{"compound": "triclinic BaFe₂P₂O₈", "space_group": "P1̄", "system": "(100) surface plane, 12.1 Å thick film", "method": "DFT (PBE)", "surface energy [J/m2]": 0.4}
{"compound": "monoclinic TaMoPt₄Si₆", "space_group": "Pm", "system": "silicon-site gallium (Ga_{Si}) (site 3 of 6), 1/12 substitution", "method": "DFT (PBE)", "lattice constant a [Å]": 5.541, "lattice constant b [Å]": 3.546, "lattice constant c [Å]": 9.354, "mean distance from the doped site to its 8 nearest neighbours [Å]": 2.664, "change in volume per atom [%]": 0.619}
{"compound": "orthorhombic BaSrF₂Cl₂", "space_group": "Imma", "system": "chlorine-site sulfur (S_{Cl}) (9-fold site), 1/8 substitution", "method": "DFT (PBE)", "substitution energy [eV]": 3.3}
{"compound": "monoclinic HfSnSe₂Te₂", "space_group": "P2/m", "system": "two-dimensional (2D) nanosheet, N = 2 layers", "method": "RPBE", "remark": "doubtful: the k-mesh, or the interpolation on it, may be too coarse", "density of states within about 0.2 eV of the Fermi level [states/eV per atom]": 0.322}
{"compound": "In2GaAsP2", "space_group": "Cc", "system": "Sn substituting for In (next to 1 As and 3 P), 8.33% Sn", "method": "r2SCAN meta-GGA", "lattice constant a [Å]": 7.160, "lattice constant b [Å]": 12.41, "lattice constant c [Å]": 7.096, "mean distance from the doped site to its 4 nearest neighbours [Å]": 2.618, "change in volume per atom [%]": 0.861}
{"compound": "PbSi3GeC5", "space_group": "R3m", "method": "GFN1-xTB (tight binding)", "mean electron effective mass [m_e]": 0.43}
{"compound": "monoclinic InS", "space_group": "C2/m", "system": "two-dimensional (2D) nanosheet, N = 3 layers", "method": "DFT-LDA", "electron affinity [eV]": 4.3}
{"compound": "monoclinic Al₃InPAs₃", "space_group": "Pm", "method": "DFT (PBEsol)", "volume [Å³/atom]": 23}
{"compound": "Bi2O2S", "space_group": "I4/mmm", "system": "(101) surface, 11.1 Å film", "method": "r2SCAN meta-GGA", "theoretical smallest direct gap [eV]": 2.112}
{"compound": "trigonal CdHgZnTe₃", "space_group": "P3m1", "system": "neutral tellurium monovacancy (V_{Te}) (next to 3 Hg and 1 Zn), 24-atom host supercell", "method": "DFT (PBEsol)", "mean outward shift of the defect site's first shell of neighbours [Å]": -0.154, "largest shift of a host atom [Å]": 1.364}
{"compound": "Sn₂Ge₂Se₃S", "system": "two-dimensional (2D) nanosheet", "method": "DFT-LDA", "remark": "doubtful", "ionization energy [eV]": 4.8}
{"compound": "rhombohedral InGaPAs", "space_group": "R3m", "system": "(112̄0) surface plane, 10.4 Å thick film", "method": "HSE06@PBE", "theoretical smallest direct gap [eV]": 1.585}
{"compound": "Al4GeO8", "space_group": "C2/m", "method": "r2SCAN meta-GGA", "hole mass (harmonic mean over directions) [m_e]": 4.448}
{"compound": "rock-salt BaS", "space_group": "Fm3̄m", "system": "(110) surface plane, 20.2 Å thick film", "method": "HSE06 hybrid DFT", "electron affinity [eV]": 1.9, "experiment": "BaS (cubic, Fm-3m): electron affinity 0.84 eV (800 K)"}
{"compound": "W2MoS6O3", "space_group": "Cmmm", "method": "DFT-LDA", "remark": "doubtful: it includes the strain energy of another functional's geometry", "formation energy [eV/atom]": -0.9}
{"compound": "C40 NbSi₂", "space_group": "P6₂22", "system": "(0001) surface plane, 10.9 Å thick film", "method": "DFT (PBEsol)", "work function [eV]": 4.1, "experiment": "NbSi2 (P6222): work function 4.19 eV (298 K)"}
{"compound": "L12 PtNi₃", "space_group": "Pm3̄m", "system": "(111) surface plane, 4.2 Å thick film", "method": "PW91", "remark": "doubtful: it includes the strain energy of another functional's geometry", "surface energy [J/m2]": 2.1}
{"compound": "zinc-blende CdSe", "system": "(110) surface plane, 4.4 Å thick film", "method": "DFT (PBE)", "surface energy [J/m2]": 0.2}
{"compound": "SnSi5C6", "space_group": "P3m1", "system": "P substituting for Si (site 5 of 5), 1 in 15", "method": "DFT (PBE)", "theoretical widest gap near the Fermi level [eV]": 0.591, "theoretical gap between filled and empty levels [eV]": 0.000}
{"compound": "orthorhombic Ta₂VC₃", "space_group": "Immm", "system": "(001) surface plane, 18.5 Å thick film", "method": "DFT (PBE)", "work function [eV]": 4.2}
{"compound": "rhombohedral Sr₂BN₂Br", "space_group": "R3̄m", "system": "bromine-site sulfur (S_{Br}), 1/4 substitution", "method": "DFT (PBEsol)", "substitution energy [eV]": 2.1}
{"compound": "tetragonal NbNiAl₂", "space_group": "I4̄m2", "system": "aluminum-site silicon (Si_{Al}) (site 2 of 2), 1/18 substitution", "method": "r2SCAN meta-GGA", "substitution energy [eV]": -0.2}
{"compound": "hexagonal HfRe₂", "space_group": "P6₃/mmc", "system": "neutral hafnium-on-rhenium antisite defect (Hf_{Re}) (site 2 of 2), 36-atom supercell, Re-rich conditions", "method": "DFT (PBEsol)", "formation energy [eV]": 1.7}
{"compound": "monoclinic La₄S₅O", "space_group": "Cm", "system": "(010) surface plane, 6.4 Å thick film", "method": "DFT (PBE)", "ionization energy [eV]": 4.6}